With GGA-PBEsol, we obtain for InAg2Sb [R-3m] a lowest ω_opt(Γ) (< 0 if imaginary) of 51.52 cm^-1. Calculations on oxide argyrodite Li6PO5Br with r²SCAN yield a lowest ω_opt(Γ) (< 0 if imaginary) of 87.77 cm^-1, a relative permittivity εr (electronic contribution, averaged over directions) of 2.732, a zero-frequency electronic refractive index (directional average) of 1.653 and a birefringence n∥ − n⊥ relative to the optic axis of 0.000. Calculations on hcp silver [P63/mmc, hexagonal] (+4.5% shear strain between [0001] and [11-20]) with SCC-DFTB (tight binding) yield a lowest ω_opt(Γ) (< 0 if imaginary) of 38.22 cm^-1. Calculations on PbGaFe [F-43m, cubic] with HSEsol (remark: not the ground state) yield a lowest ω_opt(Γ) (< 0 if imaginary) of -188.3 cm^-1. With r²SCAN, we obtain for AgRh2Zr [P4/mmm, tetragonal] a lowest ω_opt(Γ) (< 0 if imaginary) of 118.4 cm^-1. Calculations on CaGeF6 [R-3, rhombohedral] with PET-MAD-S 1.6 (machine-learned potential) yield a lowest ω_opt(Γ) (< 0 if imaginary) of 99.86 cm^-1. With r²SCAN, we obtain for Cd5HgS4Se2 [P3m1] a lowest ω_opt(Γ) (< 0 if imaginary) of 20.22 cm^-1, a κl,avg (300 K) of 2.836 W m⁻¹ K⁻¹, an in-plane (⊥ c) lattice thermal conductivity at 300 K of 3.276 W m⁻¹ K⁻¹ and an isotopically pure lattice thermal conductivity κ_pure at 300 K, averaged over x, y and z of 2.890 W m⁻¹ K⁻¹. With r²SCAN, we obtain for Zn5SSe3Te [R3m, rhombohedral] a lowest ω_opt(Γ) (< 0 if imaginary) of 35.22 cm^-1. Calculations on AuPtScMg [F-43m, cubic] (on the lattice of MgScPtCu) with HISS yield a lowest ω_opt(Γ) (< 0 if imaginary) of 80.33 cm^-1. Calculations on PdP2O6 [Pmna, orthorhombic] (+3% uniaxial strain along [100], other dimensions held) with GGA-PBEsol yield a lowest ω_opt(Γ) (< 0 if imaginary) of 49.84 cm^-1. Calculations on AlGa5As4Sb2 [Pmm2, orthorhombic] (on the lattice of Ga5AlP4Sb2) with HSE06 yield a lowest ω_opt(Γ) (< 0 if imaginary) of 48.57 cm^-1. With r²SCAN, we obtain for Cu3K3P2 [R-3m, rhombohedral] (at 2 GPa) a lowest ω_opt(Γ) (< 0 if imaginary) of 93.30 cm^-1. Calculations on CaAg2SnSe4 [I-4] with r²SCAN yield a lowest ω_opt(Γ) (< 0 if imaginary) of 19.02 cm^-1, a κl,avg (300 K) of 0.360 W m⁻¹ K⁻¹, a lattice thermal conductivity in the c direction at 300 K of 0.366 W m⁻¹ K⁻¹ and an isotopically pure lattice thermal conductivity κ_pure at 300 K, averaged over x, y and z of 0.361 W m⁻¹ K⁻¹. With rVV10, we obtain for Y2Br4ICl [Cm] a lowest ω_opt(Γ) (< 0 if imaginary) of 40.40 cm^-1. Calculations on In2NP [P3m1, trigonal] (+1.5% biaxial strain in the (0001) plane) with GGA-PBEsol yield a lowest ω_opt(Γ) (< 0 if imaginary) of 40.89 cm^-1. Calculations on TaRh2B4 [Immm] (+1.5% uniaxial strain along [001]) with GGA-PBEsol yield a lowest ω_opt(Γ) (< 0 if imaginary) of 117.9 cm^-1. With r²SCAN, we obtain for NaZnAsO4 (sodium zinc arsenate) [I-4, tetragonal] (+2% uniaxial strain along [100], other dimensions held) a lowest ω_opt(Γ) (< 0 if imaginary) of 102.9 cm^-1, a relative permittivity εr (electronic contribution, averaged over directions) of 2.734 and a zero-frequency electronic refractive index (directional average) of 1.653. With HSE06, we obtain for AuKSe2 [P4/mbm, tetragonal] (-2% biaxial strain in the (100) plane) a lowest ω_opt(Γ) (< 0 if imaginary) of 17.39 cm^-1. Calculations on CoKTe2 [R3m, rhombohedral] with PET-OMat-S (machine-learned potential) yield a lowest ω_opt(Γ) (< 0 if imaginary) of 80.52 cm^-1. Calculations on AlBAs2 [P-4m2, tetragonal] (+1.5% biaxial strain in the (001) plane) with GGA-PBEsol yield a lowest ω_opt(Γ) (< 0 if imaginary) of 73.53 cm^-1. Calculations on Pt3S2 [R32, rhombohedral] with HSE06 yield a lowest ω_opt(Γ) (< 0 if imaginary) of 98.75 cm^-1. Calculations on Cu2MgSiS3Se [Cm, monoclinic] with SevenNet-0 (machine-learned potential) yield a lowest ω_opt(Γ) (< 0 if imaginary) of 70.46 cm^-1. Calculations on YCdRbF6 [P312, trigonal] with BEEF-vdW yield a lowest ω_opt(Γ) (< 0 if imaginary) of 64.16 cm^-1. With HSE06, we obtain for AuMoZrHf [F-43m, cubic] a lowest ω_opt(Γ) (< 0 if imaginary) of 121.2 cm^-1. Calculations on CuPdSrGe2 [I-4m2, tetragonal] with GGA-PBEsol yield a lowest ω_opt(Γ) (< 0 if imaginary) of 41.40 cm^-1. With r²SCAN, we obtain for CuCNS [P63mc, hexagonal] (+5.4% shear strain between [0001] and [1-100]) a lowest ω_opt(Γ) (< 0 if imaginary) of 27.02 cm^-1, a relative permittivity εr (electronic contribution, averaged over directions) of 4.593 and a zero-frequency electronic refractive index (directional average) of 2.143. Calculations on SnPb2Mg2S5 [R3m, rhombohedral] with PET-OMat-S+D3(BJ) (machine-learned potential) yield a lowest ω_opt(Γ) (< 0 if imaginary) of 38.29 cm^-1. With GGA-PBEsol, we obtain for ScYN2 [Pmm2] (remark: doubtful) a lowest ω_opt(Γ) (< 0 if imaginary) of 78.97 cm^-1. With GGA-PBEsol, we obtain for Hg3CdS3Se [R3m, rhombohedral] a lowest ω_opt(Γ) (< 0 if imaginary) of 19.95 cm^-1, a κl,avg (300 K) of 0.979 W m⁻¹ K⁻¹, an in-plane (⊥ c) lattice thermal conductivity at 300 K of 1.151 W m⁻¹ K⁻¹ and an isotopically pure lattice thermal conductivity κ_pure at 300 K, averaged over x, y and z of 0.987 W m⁻¹ K⁻¹. Calculations on SnPb3SeTe3 [P4/mmm, tetragonal] with r²SCAN yield a lowest ω_opt(Γ) (< 0 if imaginary) of -51.54 cm^-1. Calculations on B2 PdMn (-1.2% biaxial strain in the (001) plane) with HSE06 (remark: not the ground state) yield a lowest ω_opt(Γ) (< 0 if imaginary) of 190.3 cm^-1. Calculations on Cu2InAlSe4 [I-42m] with r²SCAN yield a lowest ω_opt(Γ) (< 0 if imaginary) of 58.36 cm^-1.